With scalar-relativistic r²SCAN, we obtain for an isolated pair of neutral He and Ca atoms (lowest electronic state found, relative to the separate atoms) (remark: not checked against measurements) a potential energy of interaction with the atoms 2 Å apart of 0.728 eV, a potential energy of interaction with the atoms 2.2 Å apart of 0.521 eV, a potential energy of interaction with the atoms 2.4 Å apart of 0.395 eV, a potential energy of interaction with the atoms 2.6 Å apart of 0.304 eV, a potential energy of interaction with the atoms 2.8 Å apart of 0.232 eV and a potential energy of interaction with the atoms 3 Å apart of 0.173 eV.
With rev-vdW-DF2, we obtain for the band of the antisymmetric deformation of SiH3 bonded to C (the lower in wavenumber of 2 such; one mode per cell) at the reacting site after the step SiH4(g) → SiH3* + H* (at two bonded surface atoms (bare Si and bare C)) on otherwise H-covered 4H-SiC(11-20) (1.1 nm² cell) (remark: the product may have lower forms) a harmonic vibrational wavenumber ν̃ of 918 1/cm.
With harmonic transition-state theory on optB88-vdW//rev-vdW-DF2, we obtain for the reaction Ti(C6H6)2* → Ti(cyclo[CCHCHCHCHCH])(C6H6)* + H* on Si-terminated C49-TiSi2(021) (axes a < c < b) (remark: the same calculation in rev-vdW-DF2 missed its lab check on barriers) a log10 of the forward rate coefficient in s⁻¹ at 200 °C of 7.0, a log10 of the forward rate coefficient in s⁻¹ at 300 °C of 7.8, a log10 of the forward rate coefficient in s⁻¹ at 400 °C of 8.4, a lg(k_rev/s⁻¹) at 300 °C, site-normalised, unit coverages of -4.1 and a log10 γ at 300 °C, γ = reaction probability per gas-surface collision of -1.0.
With r²SCAN on r²SCAN+rVV10 geometries, we obtain for a C atom (in C2H4O2; bonded to 3 H and C) of reacted acetic acid (turned into C3H7O2 (with CH3 from the slab, on Si)) on α-cristobalite SiO2(101) with 2.4 OSiMe3 and 2.4 OH per nm² (coverage 0.61 per nm²) (remark: one of several forms of this termination; other products may be lower) a ground-state partial charge on C from Bader analysis of 0.00 e, a Bader charge on C in the core-hole state, including the charge of the hole of -1.09 e and a change in adsorbate Bader electron population from the ground state to the core-hole state (overestimates electron transfer) of 0.25.
With r²SCAN+rVV10, we obtain for the reaction Hf(NMe2)4 → C8H23HfN4* + H* (by C-H scission; Hf(NMe2)4 = tetrakis(dimethylamido)hafnium) at a full inhibitor layer of hexamethyldisilazane (bound by SiMe3(NHSiMe3) → Si2C6H18N* + ½ H2; 2.0 per nm²), less one molecule per cell, on clean (110) facet of W (simulation cell cross-section 1.48 nm²) (remark: not checked against measurements; other bonds change too) an E_TS relative to the separated reactants of -1.29 eV, a transition-state energy difference between the inhibited and uninhibited surfaces (inhibited − uninhibited, each at its best site) of 2.33 eV and a reaction energy with the products still adsorbed, referenced to the separated reactants of -2.54 eV.
With ωB97M-V//ωB97X-D3(BJ), we obtain for the gas-phase ion-pair formation e⁻ + Ta(NEt)H3 → Ta(NEt)H2⁺ + H⁻ + e⁻ (remark: not checked against measurements) an E_th (thermochemical, 0 K) of 9.71 eV.
Calculations on benzotriazole adsorbed on Si(111), with one H on each top Si atom (associative (non-dissociative) adsorption at 0.87 nm⁻²) with rev-vdW-DF2//r²SCAN+rVV10 (remark: not checked against measurements) yield an adsorption energy (negative if bound) of -0.43 eV.
Calculations on the gas-phase dissociative ionization e⁻ + AlMeI → AlI + CH3⁺ + 2 e⁻ with r²SCAN-D4//ωB97X-D3(BJ) (remark: not checked against measurements) yield an E_th (thermochemical, 0 K) of 11.80 eV.
With a collision-limit estimate on CCSD(T)//PBE0-D3(BJ), we obtain for the gas-phase reaction InMe2Et → InMeEt + Me (remark: not checked against measurements) a log10 of the upper-bound first-order rate constant (s⁻¹) in the high-pressure limit at 200 °C of -11.4, a log10 of the upper-bound first-order rate constant (s⁻¹) in the high-pressure limit at 300 °C of -6.3 and a log10 of the upper-bound first-order rate constant (s⁻¹) in the high-pressure limit at 400 °C of -2.7.
Calculations on a free pair of neutral silicon and gallium atoms (lowest electronic state found, interaction energy divided by the bare nuclear Coulomb repulsion) with scalar-relativistic r²SCAN (remark: not checked against measurements) yield a screening function φ(1.8 Å) of 5.56e-05, a screening function φ(2 Å) of -0.000540 and a screening function φ(2.2 Å) of -0.000868.
With TASK on r²SCAN geometries, we obtain for Al-substituted ZnO (P63mc, Zn-site dopant fraction 6.25%, dopant concentration 2.6×10²¹ cm⁻³) (periodic dopants in charge state q = 0, undoped lattice parameters from r2SCAN, w/o SOC) (remark: the same calculation in HSE06 missed its lab check) a theoretical doping-induced band gap change between the host-like band edges of -0.151 eV.
With B2GP-PLYP-D3(BJ)//ωB97X-D3(BJ), we obtain for the gas-phase dissociative ionization e⁻ + FeCp → Fe + Cp⁺ + 2 e⁻ (remark: not checked against measurements; a ground state's spin is unsure) an E_th (thermochemical, 0 K) of 10.64 eV.
Calculations on an O atom (bonded to 2 In and 1 Ga; 2.83 Å from the defect) at an O vacancy holding one H (charge +1; as H on metal; the missing O was bonded to 3 In and 1 Ga; nearest metals Ga at 2.0 Å, In at 2.3 Å, In at 2.4 Å, In at 2.5 Å and In at 2.9 Å) in amorphous In-Ga-Zn-O (In:Ga:Zn = 3:1:1) with r2SCAN (remark: such values missed their lab check; a learned potential made the glass) yield a nuclear quadrupole coupling constant C_Q of ¹⁷O of 2.96 MHz and a quadrupolar asymmetry of 0.24.
With scalar-relativistic r²SCAN, we obtain for a free pair of neutral calcium and iodine atoms (lowest state found, E(AB) − E(A) − E(B)) (remark: not checked against measurements) a potential energy of interaction with the atoms 0.6 Å apart of 1044.5 eV, a potential energy of interaction with the atoms 0.7 Å apart of 624.8 eV, a potential energy of interaction with the atoms 0.8 Å apart of 400.8 eV, a potential energy of interaction with the atoms 0.9 Å apart of 269.2 eV, a potential energy of interaction with the atoms 1 Å apart of 185.8 eV and a potential energy of interaction with the atoms 1.1 Å apart of 128.6 eV.
Calculations on gaseous SiHFI (name: fluoroiodosilyl radical) with B2GP-PLYP-D3(BJ)//ωB97X-D3(BJ) (remark: not checked against measurements) yield a vertical IP of 8.69 eV, an E(neutral) − E(anion) with both at the neutral equilibrium geometry of 1.42 eV, an adiabatic EA of 2.28 eV and an E(neutral) − E(anion) at the anion's equilibrium geometry of 2.89 eV.
With r²SCAN+rVV10//rev-vdW-DF2, we obtain for the reaction Al(CH3)3Br* → Al(CH3)2Br* + CH3* on Al-terminated γ-TiAl(110) (remark: the same calculation in rev-vdW-DF2 missed its lab check; the slab's lower magnetic state isn't used) an activation barrier relative to the adsorbed reactant of 0.69 eV.